Within HSE06-D3(BJ)//r2SCAN+rVV10, the reaction Si-H* + Ta(NMe2)5 → Si-Ta(NMe2)4* + HNMe2 (ligand exchange on a hydrogen-ended surface) on H-terminated Si(111) (one H per surface Si atom) (1.15 nm² supercell) (remark: not checked against measurements; a higher saddle may lie on the way) is found to have an activation energy Ea measured from the adsorbed state of 1.07 eV, a TS energy relative to isolated reactants of 0.31 eV, a reverse barrier, largest rise from a minimum to a saddle of 0.60 eV and an overall ΔE‡ including the desorption step (greatest rise from any state to any that follows it) of 1.07 eV.
Within r2SCAN+rVV10//rev-vdW-DF2, the net reaction ZrBr4(g) + 2SiCl4(g) + 6H2(g) = ZrSi2(s) + 4HBr(g) + 8HCl(g) (remark: this method missed its lab check, putting depositions too far uphill) is found to have an electronic energy change of the reaction, ΔE of 10.14 eV, a free energy of reaction, ΔGr, at 200 °C and a partial pressure of 1 bar for each gas of 7.85 eV, a free energy of reaction, ΔGr, at 300 °C and a partial pressure of 1 bar for each gas of 7.38 eV and a free energy of reaction, ΔGr, at 400 °C and a partial pressure of 1 bar for each gas of 6.91 eV.
the MoBr4···H2O2 precursor complex on the gas-phase protolysis pathway to Mo(OOH)Br3 + HBr (multiplicity = 3) was studied in ωB97X-D3(BJ), where its r(Mo–Br) of the scissile bond equals 2.40 Å, its Mayer bond order of the Mo–Br bond broken in the reaction equals 1.04, its r(H–O) of the scissile bond equals 0.98 Å, its Mayer bond order of the H–O bond broken in the reaction equals 0.94, its r(Mo–O) for the bond made in the reaction equals 2.31 Å and its Mo-O MBO (bond formed on reaction) equals 0.31.
the reaction Si2H6* → SiH3SiH2* + H* on Si-terminated PtSi(011) (axes b < a < c) precovered with 3.8 CH2CHCH2 per nm² (surface cell area 1.58 nm²) was studied in harmonic transition-state theory on RPBE//rev-vdW-DF2 (remark: the saddle has no imaginary mode on a rigid slab; the barrier may be too low, as DFT didn't follow the whole path), where its log10(k_rev/s⁻¹) at 300 °C, per site at unit coverages equals -3.8 and its log₁₀ of the reaction probability per gas-surface collision at 300 °C, without blocking by the layer equals -17.0.
interstitial Cl in amorphous In-Zn-O with an In/Zn atomic ratio of 1/3 (Fermi level at the conduction band edge, relative to ½Cl2) was studied in r2SCAN (remark: a learned potential made the glass; not checked against measurements), where its σ of the defect formation energy E^f over all sampled sites for q = -1 equals 0.25 eV.
SiH2Cl on nickel-terminated δ-Ni2Si(100) (axes b < a < c) with a pre-existing CH2CHCH2 coverage of 2.9 per nm² (surface cell area 1.05 nm²) was studied in r2SCAN+rVV10//rev-vdW-DF2 (remark: the same calculation in rev-vdW-DF2 missed its lab check on clean surfaces; the layer rearranges into a higher form than its reference, and a lower one may exist), where its E_form (ref. SiH4(g), HCl(g), H2(g)) equals -2.27 eV and its ΔΔE_ads vs. clean surface (positive = weaker binding) equals 0.79 eV.
A Ti atom (in C9H21O3Ti; bonded to 3 O, and to 2 O of the surface) of reacted Ti(OiPr)4 (split into C9H21O3Ti (on Mo and O) and C3H7O (on Mo)) on Mo(110), with half a layer of O in threefold hollows (2×1) (coverage 0.55 per nm²) was studied in r2SCAN ΔSCF on r2SCAN+rVV10 geometries (remark: not checked against measurements; other products may be lower; less sure for a transition metal in a compound), where its core-level Ti 2p3/2 binding-energy shift (relative to Ti bonded to 4 O in gaseous Ti(OiPr)4, after adding the adsorbate-free surface's work function) equals -1.00 eV, its initial-state part of the Ti 2p3/2 shift (relative to Ti bonded to 4 O in gaseous Ti(OiPr)4, after adding the adsorbate-free surface's work function) equals 1.98 eV and its final-state (screening) part of the Ti 2p3/2 shift (relative to Ti bonded to 4 O in gaseous Ti(OiPr)4, after adding the adsorbate-free surface's work function) equals -2.98 eV.
Ag on Mo's site in free-standing monolayer 2H-MoTe2 was studied in r2SCAN+rVV10 + SOC (remark: such values missed their lab check), where its (1-/2-) CTL above the VBM equals 1.37 eV, its (1-/2-) CTL below the CBM equals -0.34 eV and its absolute (-1/-2) transition level (vacuum level = 0) equals -3.57 eV.
Within r2SCAN, a Ga_Hf center in Hf (space group P6_3/mmc) is found to have a magnetic moment on the Ga atom of 0 Bohr magnetons, a trace of the relaxation volume tensor of -8.2 Å3 and a closest Ga-Hf contact of 3.07 Å.
Zr(cyclo[CCHCHCHCH])Cp adsorbed on Al-terminated D023-ZrAl3(110) was studied in optB88-vdW//rev-vdW-DF2 (remark: the same calculation in rev-vdW-DF2 missed its lab check; an adsorbate's ring lies on the surface, and has nearly left its metal), where its formation energy relative to Zr(s), CH4(g) and H2(g) equals 8.61 eV.
Within r2SCAN, Al2Pt (space group Fm-3m) (C1 fluorite lattice, fully relaxed shear along [-1-12] on the (111) plane) is found to have an elastic strain energy per atom at a shear strain of 1.4% of 0.4 meV per atom, an elastic strain energy per atom at a shear strain of 3.5% of 2.5 meV per atom, an elastic strain energy per atom at a shear strain of 7% of 9.1 meV per atom and an elastic strain energy per atom at a shear strain of 8.8% of 13.5 meV per atom.
Within r2SCAN ΔSCF on r2SCAN+rVV10 geometries, a surface Ta atom (bonded to 14 Ta, and to N of the adsorbate; 2.2 Å below the adsorbate-free surface's top heavy atom) beside adsorbed atomic N on bare Ta(110) (coverage 0.81 per nm²) is found to have a Ta 4f7/2 core-level binding energy relative to EF (calibrated against one experimental peak) of 22.02 eV, a tantalum 4f7/2 core-electron binding energy shift (ΔCEBE) from the same level in the substrate of 0.46 eV, a ΔBE_initial(Ta 4f7/2) vs. substrate peak of 0.46 eV and a ΔBE_final(Ta 4f7/2) vs. substrate peak of 0.00 eV.
Ta on Zr's site next to interstitial O in monoclinic ZrO2 (space group P21/c) (charge 0, spin 1/2, about C1 symmetry, nucleus: Zr with 8 O at 2.05 to 2.39 Å, 2.19 Å from the atom with the most spin) was studied in HSE06 (remark: this charge is never the stable one; the isotropic part lacks core polarization), where its anisotropic component (A∥ − A_iso)/2 of the ⁹¹Zr hyperfine tensor equals 0.49 MHz.
the aqueous cleavage of the Si-Si bond of SiH(OH)2-SiH3 (a cluster model of silicon) by water (helped by H3PO4) (3 further explicit waters, etchant at 1 mol/L, direct path with no adduct) was studied in PBE0-D3(BJ)/SMD//B3LYP-D4 (remark: this method missed its lab check), where its ΔG of the reactant complex vs. separated reactants (25 °C) equals 14.2 kJ mol⁻¹, its free-energy barrier from the separated reactants for Si–O bond formation and Si–Si bond cleavage with 2 hydrogen transfers at 25 °C equals 96.7 kJ mol⁻¹ and its G(product complex) − G(separated reactants) at 25 °C equals -81.6 kJ mol⁻¹.
Within LAK on r2SCAN geometries, GaAlAs2:Cd (P-4m2, [Cd] = 3.4×10²⁰ cm⁻³, 3.12% of Al sites) (ordered alloy phase, periodic dopants in the neutral charge state, undoped r2SCAN lattice vectors, spin-orbit effects omitted) (remark: the same calculation in HSE06 missed its lab check) is found to have an absorption-edge blueshift of 0.043 eV, a hole Drude effective mass of 0.561 m₀ and a bare free-carrier plasmon energy of 0.917 eV.
SiH2Cl2 adsorbed at the bare WC(0001) surface terminated by W atoms (coverage 1.14 per nm², reacted: split into SiH2 (on W) and 2 × Cl (on W), 2 Si-Cl bonds opened) was studied in r2SCAN+rVV10 (remark: this method missed its lab check; other products may be lower), where its reaction energy for chemisorption from the gas, with reaction at the surface (negative = exothermic) equals -4.76 eV.